Calculated properties

[ωB97M-V//ωB97X-D3(BJ)] gaseous MoO2(NH2)(iPr-amd), name: amido(N,N'-diisopropylacetamidinato)dioxomolybdenum: N 2p share of the orbital emptied by vertical ionization = 84 %, C 2p share of the orbital emptied by vertical ionization = 9 %, root-mean-square radius of the orbital emptied by vertical ionization = 1.9 Å